Calculations on gaseous BMe2(NHtBu) (name: (tert-butylamino)dimethylborane) with binary-encounter-Bethe (BEB) theory on G0W0 levels//ωB97X-D3(BJ) (remark: not checked against measurements) yield a total electron impact ionisation cross-section at 70 eV of 22.6 Å², a total electron impact ionisation cross-section at 100 eV of 21.9 Å², a total electron impact ionisation cross-section at 200 eV of 17.2 Å², a total electron impact ionisation cross-section at 500 eV of 10.0 Å² and a total electron impact ionisation cross-section at 1000 eV of 6.05 Å².
Calculations on a Si-for-Al substitution next to a Ge-for-Al substitution in wurtzite AlN (P6$_3$mc) (charge -1, spin 1/2, about Cs symmetry, nucleus: Ge with 2 N at 2.03 Å, part of the defect and with the most spin) with r2SCAN on HSE06 geometries (remark: this charge is never the stable one; the isotropic part lacks core polarization) yield a ⁷³Ge Fermi contact hyperfine interaction of 34.1 MHz and a ⁷³Ge anisotropic hf coupling A$_{aniso}$ (A∥ = A$_{iso}$ + 2A_aniso) of -28.4 MHz.